Computed values

Q: What does r2SCAN+rVV10 give for the band of the bend of OH bonded to Si (mixed with the antisymmetric Si-O stretch of O bonded to two Si; the 2nd highest in wavenumber of 3 such; one mode per cell) at the reacting site before the step O-H* + O-SiMe2(NMe2)* → (O)2SiMe2* + HNMe2 (earlier: SiMe2(NMe2)2 binds at O-H and loses NMe2 as HNMe2) on amorphous SiO₂ with a surface OH density of 4.1 nm⁻² (cell area 1.5 nm²) (remark: one small patch, and a learned potential made the glass)?
A: The share of the assigned vibration in the band is 62 %.